Calculated properties

formula, case, functional, remark, isotropic ⁴⁷Ti hyperfine coupling a [MHz]
rutile TiO2, "fluorine–aluminum complex (F_O–Al_Ti), charge -1, spin 1/2, about C1 symmetry, nucleus: Ti with 6 O at 1.98 to 2.04 Å, with the most spin", PBEsol on HSE06 geometries, "hardly checked against measurements for such a metal; much of the isotropic part may be the PAW potential's error; the orbital term is left out, and may be large", 11.0